Computed values

DD-r2SCANH with spin-orbit coupling predicts that CsLu3O5 (Pnma, orthorhombic) has a calculated band gap of 6.4 eV.
r2SCANh gives NaSrAlH6 (F-43m, cubic) a calculated band gap of 3.8 eV.
PBE0 gives KSbF6 (R-3) a calculated band gap of 8.8 eV.
r2SCAN+rVV10 gives Ra2ZnBi2 (Ibam) a calculated band gap of 0.6 eV.
HSE predicts that RbKO (P-62m, hexagonal) has a calculated band gap of 3.4 eV.
HSE predicts that As2OS2 (Cm) has a calculated band gap of 2.7 eV.
DD-r2SCANH with spin-orbit coupling gives Li2SrSiO4 (lithium strontium orthosilicate) (I-42m, tetragonal) a calculated band gap of 9.0 eV.
HSE gives KY5Ag4O10 (P63/mmc) a calculated band gap of 3.9 eV.
HSEsol predicts that BaZnOTe (P21/m, monoclinic) has a calculated band gap of 3.0 eV.
GW (G0W0@r2SCAN) gives ZnGaAsTe (Pmn21) (start: r²SCAN) a calculated band gap of 1.7 eV.
evGW0 gives MgIn2Se4 (magnesium indium selenide) (R-3m, rhombohedral) a calculated band gap of 1.9 eV.
r2SCAN+rVV10 predicts that Bi3O3SF (P4/nmm) has a calculated band gap of 1.5 eV.
DD-r2SCANH with spin-orbit coupling gives SrCu2S2 (P-3m1, trigonal) a calculated band gap of 2.4 eV.
HSE predicts that mixed-valence perovskite CsAuBr3 has a calculated band gap of 1.1 eV. Experimentally, it has a band gap of 1.6 eV.
r2SCANh predicts that ordered Ba0.2Sr0.8S (Immm, orthorhombic) has a calculated band gap of 3.4 eV.
r²SCAN gives VB4 (Pnnm, orthorhombic) a calculated band gap of 0.0 eV.